Calculated properties

r²SCAN gives a Si atom occupying a Zn lattice site (Si(Zn)) in tetragonal spinel ZnV₂O₄ (1/4 substitution) (remark: not the ground state; doubtful) a near-Fermi-level density of states (DOS, window half-width ≈ 0.4 eV) of 0.336 states/eV per atom, a spin polarisation of the electronic states near the Fermi level of 45.82 %, a net μ_spin per cell of 12.04 μ_B and a maximum spin magnetic moment on a single atom of 2.000 μ_B. r²SCAN gives a Hf atom occupying a vanadium lattice site (Hf(V)) in VGa₂O₄ [No. 74] (1/4 substitution) a unit-cell edge length a of 5.910 Å, a unit-cell edge length b of 6.091 Å, a cell parameter along the c axis of 8.612 Å, a mean dopant–neighbour distance over the 6 closest atoms of 2.097 Å and a lattice volume change on a per-atom basis of 6.338 %. HSEsol predicts that Sr₂PtNiO₆ (112̄0) [No. 148] (slab thickness = 8.3 Å) (remark: doubtful) has a calculated E_gap of 0.4 eV. PBEsol gives a vanadium atom occupying a Ti lattice site in Ti₂NbZn₃ [No. 123] (1/8 substitution) a substitution energy of 0.5 eV. BEEF-vdW predicts that a P atom occupying an As lattice site (P(As)) (next to 3 Mo and 1 Nb) in MoNbAs₃ [No. 12] (1/18 substitution) has a near-Fermi-level density of states (DOS, window half-width ≈ 0.4 eV) of 0.494 states/eV per atom. LDA predicts that Si substituting for Sb (site 3 of 4) in Sb2S3 [P-1] (1 in 16) (remark: doubtful: it includes the strain energy of another functional's geometry) has a substitution energy of 0.3 eV. r²SCAN predicts that a neutral Rb vacancy in Rb2MnHgCl6 [R-3] (30-atom cell, from the pure elements) (remark: not the ground state) has a formation energy of 4.6 eV. LDA predicts that orthorhombic perovskite CaVO₃ has a near-Fermi-level density of states (DOS, window half-width ≈ 0.4 eV) of 0.395 states/eV per atom. HSE06 predicts that Co₂Cu₂Al (101̄1) [No. 166] (slab thickness = 8.8 Å) has a near-Fermi-level density of states (DOS, window half-width ≈ 0.2 eV) of 0.181 states/eV per atom, a spin polarisation of the electronic states near the Fermi level of 18.88 % and a maximum spin magnetic moment on a single atom of 2.002 μ_B. PET-OMat-S (machine-learned potential) predicts that TaNi₂Al₅ (100) [No. 139] (slab thickness = 7.9 Å) has a specific surface energy of 1.7 J m-2. PBEsol gives YPt₂GaGe [No. 129] a lowest Γ-point phonon frequency excluding acoustic modes (imaginary reported as negative) of 44.73 1/cm. r²SCAN gives an Al atom occupying a Pb lattice site (Al(Pb)) (next to 2 S and 4 Te) in Pb₆SSeTe₄ [No. 1] (1/18 substitution) (remark: doubtful: a label or description may not fit the structure that was computed) a mean dopant–neighbour distance over the 6 closest atoms of 2.920 Å. r²SCAN gives Re substituting for Mn in BaMnRhP2 [I-4m2] (1 in 5) a substitution energy of -0.2 eV. LDA predicts that a neutral Ca antisite on the Sr site (Ca(Sr)) in SrCa₂Ir [No. 63] (24-atom host supercell, chemical potentials taken from the elemental phases) (remark: doubtful: it includes the strain energy of another functional's geometry) has a formation energy of 0.1 eV. r²SCAN gives a neutral Ni-on-Co antisite (site 2 of 3) in Co5Pt6Ni [Immm] (36-atom cell) a near-Fermi-level density of states (DOS, window half-width ≈ 0.4 eV) of 0.808 states/eV per atom, a spin polarisation of the electronic states near the Fermi level of -59.80 %, a net μ_spin per cell of 39.8 μ_B and a maximum spin magnetic moment on a single atom of 2.209 μ_B. HSE12s gives the (110) surface of V5Cr3 [P4/mmm] (8.2 Å film) (remark: doubtful: it includes the strain energy of another functional's geometry) a specific surface energy of 3.0 J m-2.